DFT results

Formula; Symmetry; Case; Method; Energy of cleavage [J/m^2]
WS2; P63/mmc; free-standing 2D crystal, 3 layers thick; rev-vdW-DF2; 0.4